Simulation summary

Formula  Space group  Case  Functional  Remark  Result
Zr4Si4Te2SeS  Imm2, #44  -  r2SCAN  doubtful: it includes the strain energy of another functional's geometry  energy relative to the I4mm order 16.66 meV/atom
VHf2SSe5  Cm  on the lattice of VPt2SSe5  HSE06+D3(BJ)  -  largest spin moment on one atom 1.364 μB
cadmium mercury sulfide (CdHg2S3)  Cc, #9  -  SevenNet-0 (machine-learned potential)  -  energy of formation -0.29 eV/atom
Pd-Co-Fe compound PdCoFe4  P4/mmm, #123  -  r2SCAN  -  net moment 2.25 μB/atom
Ta-V-Pt compound Ta6V2Pt  Immm, #71  -  PET-OMAD-S (machine-learned potential)  -  bulk modulus 197 GPa
Mn-Ga-Al compound MnGa2Al6  P-62m, #189  uniaxial [0001] strain of +2%  HSE06  -  energy relative to the unstrained cell 2.510 meV/atom; uniaxial stress, positive in tension 2.342 GPa
L12 GaFe3  -  -  r2SCAN  -  net moment 1.81 μB/atom
Ta-Mo-Ir-Co compound TaMo3Ir2Co2  Fmm2, #42  -  PET-OMat-S (machine-learned potential)  -  volume 14.3 Å³/atom
ZrGeO4  I41/amd  on the lattice of UGeO4  PBEsol  -  mean distance to the nearest neighbour 1.888 Å; mean distance from the Zr site to its 8 nearest neighbours 2.310 Å
Hf-Fe-Ni compound Hf3Fe2Ni  I4/mmm, #139  ordered, space group I4/mmm, 56% unlike pairs  LDA  -  density of states within about 0.4 eV of the Fermi level 0.789 states/eV per atom
indium gallium phosphide (InGa6P7)  I-4m2, #119  +1% biaxial strain parallel to (110)  HSE06  -  strain normal to the (110) plane -0.885 %
carbon disulfide (CS2)  P42/mnm, #136  -  HSE06  doubtful  mean electron mass 1.05 m_e
Zn4SSe2Te  Pmm2, #25  pressure: 4 GPa  PBEsol  -  lattice constant a 3.946 Å; lattice constant b 7.908 Å; lattice constant c 5.536 Å; density 5.566 g/cm³; mean distance to the nearest neighbour 2.364 Å; shortest distance from Se to its first shell of neighbours 2.398 Å
Rn  P63/mmc, #194  -  BEEF-vdW  -  volume 80.3 Å³/atom
potassium hexachlorocadmate (K4CdCl6)  R-3c, #167  -3% biaxial strain parallel to (0001)  HSE06  -  theoretical band gap 5.45 eV
Fe-Ni compound Fe7Ni2  P-3m1, #164  -  r2SCAN  -  density of states within about 0.2 eV of the Fermi level 0.613 states/eV per atom; spin polarisation near the Fermi level -56.60 %; largest spin moment on one atom 3.075 μB
lead cadmium tin telluride (Pb2CdSnTe4)  P-1, #2  -  PET-OMat-S (machine-learned potential)  -  energy of formation -0.34 eV/atom
strontium phosphide (SrP)  C2/m, #12  -  r2SCAN  -  density of states within about 0.2 eV of the Fermi level 0.497 states/eV per atom
manganese titanium gallium sulfide (Mn2Ti3GaS8)  R-3m, #166  -  PBEsol  not the ground state  elastic constant C13 59.21 GPa; elastic constant C33 157.0 GPa; elastic constant C44 25.51 GPa; largest spin moment on one atom 3.775 μB; Poisson's ratio (Hill average) 0.332; longitudinal speed of sound in a polycrystal 5.724 km/s
bismuth indium sulfide (BiInS3)  R3m, #160  -  PET-OMat-S+D3(BJ) (machine-learned potential)  -  volume 23.7 Å³/atom
strontium tungsten sulfide (Sr3WS6)  C2/m, #12  -  SevenNet-0 (machine-learned potential)  -  energy of formation -1.33 eV/atom
AlGaAsSb  P3m1, #156  -  PET-OMAD-S (machine-learned potential)  -  bulk modulus 54 GPa
titanium niobium carbide (Ti2Nb2C3)  C2/m, #12  -  PBEsol  -  volume 11.8 Å³/atom
Ir8Li3HgGe4  I4/mmm  -  r2SCAN  -  energy of formation -0.10 eV/atom
KNbO3  Amm2  at 5 GPa  HSE06  doubtful  hole mass (harmonic mean over directions) 1.524 m_e
CdRb2GeSe4  I-4, #82  -  MS-B86bl  doubtful: it includes the strain energy of another functional's geometry  energy of formation -0.80 eV/atom
C5N4  R3c, #161  pressure: 3 GPa  HLE17  -  theoretical band gap 6.08 eV
yttrium hafnium oxide (Y2HfO5)  Cmcm, #63  +2.4% biaxial strain parallel to (001)  PBE0@PBE  -  theoretical band gap 6.43 eV
ScOI  C2/m  -2% biaxial strain in the (100) plane  r2SCAN+D3(BJ)  -  volume 21.6 Å³/atom
CuAuK4AsP  Cm, #8  -  PBEsol  -  theoretical smallest direct gap 1.061 eV
Ga2Ir2Fe2TiZr  P-4m2, #115  -  r2SCAN  -  theoretical smallest direct gap 0.228 eV
Zr-Ti-Bi compound Zr2TiBi  Cmcm, #63  -  PBEsol  doubtful  volume 21.7 Å³/atom